Crystal	System	Method	Remark	Result
the reaction Rh(CH2CHCH2)3* → Rh(CH2CHCH2)2(CH2CHCH)* + H* on Rh(111) precovered with 5.7 NH per nm²	1.57 nm² cell	rev-vdW-DF2	this method missed its lab check on clean surfaces' barriers; the barrier may be too low, as DFT didn't follow the whole path; any barrier to entering the layer is left out; DFT didn't follow the whole path	energy of the transition state relative to the gas-phase reactant 0.19 eV
the reaction SiI4* → SiI3* + I* on Si-terminated C54-TiSi2(111)	-	RPBE//rev-vdW-DF2	the saddle is mainly another motion than the bond's breaking	energy of the transition state relative to the gas-phase reactant 0.58 eV
SiI$_3$CH$_2$CHCH$_2$* dissociation to SiI$_2$CH$_2$CHCH$_2$* + I* on Si-terminated IrSi(011) (cell axes ordered b < a < c)	-	RPBE//rev-vdW-DF2	-	energy of the transition state relative to the gas-phase reactant 0.70 eV
I atom transfer from adsorbed SiH$_2$I$_2$ to the Si-terminated NbSi$_2$(10$\bar{1}$2) surface, leaving SiH$_2$I*	-	optB88-vdW//rev-vdW-DF2	the same calculation in rev-vdW-DF2 missed its lab check; it probably has a faster way to split	energy of the transition state relative to the gas-phase reactant -1.48 eV
the reaction Ir(acac)(CO)2* → Ir(acac)(CO)* + CO* on Ir(111) precovered with 7.4 O per nm²	1.61 nm² cell, acac: acetylacetonate	optB88-vdW//rev-vdW-DF2	the same calculation in rev-vdW-DF2 missed its lab check on clean surfaces' barriers	energy of the transition state relative to the gas-phase reactant -1.35 eV; energy of the transition state less that on the clean surface, both relative to the gas 1.21 eV
the reaction Cu(dmap)2* → Cu(CH3N(CH3)CH2CH(CH2)O)(dmap)* + H* on Al-terminated θ-CuAl2(001) precovered with 15.9 Al per nm²	1.83 nm² cell, dmap: 1-dimethylamino-2-propoxide	RPBE//rev-vdW-DF2	the surface itself rearranges; only an estimate, as no saddle converged	energy of the transition state relative to the gas-phase reactant -0.07 eV; energy of the transition state less that on the clean surface, both relative to the gas 0.79 eV
decomposition of surface-bound MoOCl$_4$ to surface-bound MoOCl$_3$ and Cl on Mo(110) with 7.1 coadsorbed CH$_3$ per nm²	1.12 nm² surface supercell	rev-vdW-DF2	this method missed its lab check on clean surfaces' barriers; the barrier may be too high, as the path starts above the reactants' lowest state; the layer rearranges into a higher form than its reference, and a lower one may exist	energy of the transition state relative to the gas-phase reactant -2.24 eV
dissociation of adsorbed CH$_3$C(CH$_2$)CH$_3$ into adsorbed CH$_3$C(CH$_2$)CH$_2$ and H on the Al/Ni-terminated NiAl(110) surface	-	RPBE//rev-vdW-DF2	-	energy of the transition state relative to the gas-phase reactant 1.34 eV